DFT results

We ran r²SCAN with a full core hole on an O atom (neighbours Ga at 1.90 Å (which has 4 O), Zn at 1.93 Å (3 O), Zn at 2.14 Å (4 O), In at 2.19 Å (5 O)) in a-InGaZnO₄ (no defects, quench #1, broadening = 1 eV, energy calibrated to expt. ZnO peak) (remark: not checked against measurements; a learned potential made the glass) and found that its peak cross-section of the O K-edge absorption (1st of 3 peaks) is 1.72 Mb, its peak cross-section of the O K-edge absorption (2nd of 3 peaks) is 0.50 Mb and its peak cross-section of the O K-edge absorption (3rd of 3 peaks) is 0.51 Mb.